crystal	space group	system	theory	remark	result	experimental value
monoclinic Ni<sub>3</sub>Si<sub>4</sub>(001) surface	C2/m, No. 12	slab thickness = 4.5 Å	DFT (LDA)	-	calculated band-gap energy 0.00 eV	-
monoclinic MgSnAt<sub>4</sub>	C2/m, No. 12	-	rVV10	without LO-TO splitting	highest-frequency Γ mode without LO–TO splitting 185 cm^-1	-
BaRhF6	R-3m	O substituting for F, 16.7% O	AM05	-	DOS within ~0.4 eV of E<sub>F</sub> 0.533 states/eV per atom; spin polarization ratio near the Fermi energy -21.78 %; total spin moment m<sub>s</sub> of the cell 0.528 Bohr magnetons; largest single-site spin moment (m<sub>max</sub>) 0.263 Bohr magnetons	-
tetragonal VIr<sub>2</sub>Co	P4/mmm, No. 123	neutral antisite Ir on the vanadium sublattice (Ir<sub>V</sub>), relative to the pure elements, supercell of 32 atoms	DFT (PBEsol)	-	defect formation energy 2.38 eV	-
tetragonal Ta<sub>4</sub>Cr	I4/m, No. 87	-	hybrid DFT (HSE06)	-	calculated band-gap energy 0.00 eV	-
scheelite-type strontium molybdate	I4<sub>1</sub>/a, No. 88	Ta substituting for Mo (TaMo), substituted fraction x = 1/4	DFT (PBEsol)	-	total spin moment m<sub>s</sub> of the cell 1 Bohr magnetons; largest single-site spin moment (m<sub>max</sub>) 0.164 Bohr magnetons	-
monoclinic bismuth vanadate (BiVO<sub>4</sub>)	C2, No. 5	-	DFT (r2SCAN)	-	shortest interatomic distance 1.688 Å	-
Ir4P5N3	P1	-	DFT (PBEsol)	-	IrN<sub>2</sub>–IrP<sub>2</sub> mixing energy (P21/c endmembers as reference) 131.4 meV atom⁻¹	-
tetragonal magnesium selenate (MgSeO<sub>4</sub>)	I-4, No. 82	(100) surface, slab thickness = 8.1 Å	vdW-DF3-opt1	-	E<sub>vac</sub> − E<sub>VBM</sub> 8.89 eV	-
monoclinic Mo<sub>3</sub>S<sub>2</sub>Se<sub>3</sub>Te	Cm, No. 8	isolated sheet, thickness 1 layer	rVV10	-	ΔE<sub>f</sub> -0.54 eV atom⁻¹	-
rhombohedral CdZn<sub>3</sub>S<sub>4</sub>(11-20) surface	R3m, No. 160	slab thickness = 3.9 Å	DFT (LDA)	-	E<sub>vac</sub> − E<sub>VBM</sub> 6.28 eV	-
Ti2Nb5Mo	I4/mmm	(100) surface, 9.1 Å film	hybrid DFT (HSE06)	-	workfunction 4.68 eV	-
CuHg2GaS4	I-4	-	r2SCAN+rVV10	-	calculated gap between the highest occupied and lowest unoccupied levels 0.192 eV	-
Ca3MgN	Pm-3m	O substituting for N, 1 in 7	DFT (r2SCAN)	-	DOS within ~0.4 eV of E<sub>F</sub> 0.601 states/eV per atom	-
tetragonal Zr<sub>5</sub>RuCo<sub>4</sub>(110) surface	P4/mmm, No. 123	slab thickness = 4.5 Å	MACE-MPA-0 (machine-learned potential)	-	E<sub>surf</sub> 1.45 J m-2	-
tetragonal Ti<sub>6</sub>Ru<sub>4</sub>CuRh	I4/mmm, No. 139	-	SOGGA	-	calculated band-gap energy 0.00 eV	-
tetragonal SrNbNO<sub>2</sub>(100) surface	I4cm, No. 108	slab thickness = 5.5 Å	hybrid DFT (HSE06)	-	electron affinity (EA) 1.40 eV	-
monoclinic Ba<sub>2</sub>GeO<sub>2</sub>S<sub>2</sub>	P2<sub>1</sub>/m, No. 11	-	hybrid DFT (HSE06)	-	ΔE<sub>f</sub> -2.09 eV atom⁻¹	-
monoclinic manganese metagermanate (MnGeO<sub>3</sub>)	C2/c, No. 15	Sb substituting for Ge (SbGe), substituted fraction x = 1/8	r2SCAN+rVV10	not the ground state	total spin moment m<sub>s</sub> of the cell 39 Bohr magnetons; largest single-site spin moment (m<sub>max</sub>) 4.345 Bohr magnetons	-
AcPtI	-	Br substituting for I (BrI) in a sheet, 25% Br doping	DFT (r2SCAN)	doubtful	electron affinity (EA) 3.87 eV	-
monoclinic ScAgV<sub>2</sub>O<sub>7</sub>	C2, No. 5	neutral O vacancy (Vac<sub>O</sub>) (site 3 of 4), cell size N<sub>atoms</sub> = 33	hybrid DFT (HSE06)	-	calculated gap between the highest occupied and lowest unoccupied levels 1.552 eV; total spin moment m<sub>s</sub> of the cell 2 Bohr magnetons; largest single-site spin moment (m<sub>max</sub>) 0.757 Bohr magnetons	-
Cu2NiO3	Pmmn	(010) surface, 4.7 Å film	HSEsol	not the ground state; doubtful	workfunction 4.70 eV	-
orthorhombic TaNb<sub>2</sub>W<sub>5</sub>	Cmcm, No. 63	-	DFT (PBEsol)	-	atomic volume 16.3 A^3/atom	-
MgPd2Zn	P4/mmm	(110) surface, 6.2 Å film	vdW-DF3-opt1	-	workfunction 4.41 eV	-
chalcopyrite silver gallium selenide	I-42d, No. 122	-	SOGGA	-	ΔE<sub>f</sub> -0.38 eV atom⁻¹	formation enthalpy = -239.4 kJ/mol, or -0.6203 eV/atom (298 K, EMF)
FePtPdNi	I-4m2	-	DFT (r2SCAN)	-	DOS within ~0.2 eV of E<sub>F</sub> 0.854 states/eV per atom; Fermi velocity averaged over the Fermi surface 2.994 10⁵ m/s; spin polarization ratio near the Fermi energy -62.20 %; largest single-site spin moment (m<sub>max</sub>) 3.332 Bohr magnetons	-
rhombohedral Pt<sub>3</sub>AuSb<sub>8</sub>	R-3, No. 148	-	PET-OMat-S (machine-learned potential)	-	Hill-averaged shear modulus G<sub>H</sub> 43.76 GPa; Hill Young's modulus E<sub>H</sub> 114.1 GPa; elastic stiffness c11 151.7 GPa; elastic stiffness c12 66.41 GPa; elastic stiffness c13 71.18 GPa; elastic stiffness c33 153.2 GPa	-
tetragonal Pd<sub>4</sub>Bi<sub>3</sub>	I4/mmm, No. 139	-	MACE-MPA-0 (machine-learned potential)	-	Hill-averaged shear modulus G<sub>H</sub> 19.36 GPa; Hill Young's modulus E<sub>H</sub> 54.29 GPa; elastic stiffness c11 109.0 GPa; elastic stiffness c12 86.00 GPa; elastic stiffness c13 79.19 GPa; elastic stiffness c33 128.3 GPa	-
tetragonal CsK<sub>2</sub>OsO<sub>4</sub>	I-4m2, No. 119	-	hybrid DFT (HSE06)	-	calculated band-gap energy 0.00 eV	-
tetragonal NdBi<sub>2</sub>O<sub>4</sub>I	P4/mmm, No. 123	-	DFT (r2SCAN)	-	DOS within ~0.4 eV of E<sub>F</sub> 0.025 states/eV per atom; spin polarization ratio near the Fermi energy 92.42 %; largest single-site spin moment (m<sub>max</sub>) 2.639 Bohr magnetons	-
monoclinic Co<sub>4</sub>Pt<sub>5</sub>Cu	Cm, No. 8	-	PET-OMat-S (machine-learned potential)	-	atomic volume 13.6 A^3/atom	-
monoclinic In<sub>6</sub>P<sub>3</sub>AsSb<sub>2</sub>	Pm, No. 6	neutral In vacancy (VIn) (site 4 of 6), cell size N<sub>atoms</sub> = 24	DFT (PBEsol)	doubtful	total spin moment m<sub>s</sub> of the cell 0.020 Bohr magnetons; largest single-site spin moment (m<sub>max</sub>) 0.003 Bohr magnetons	-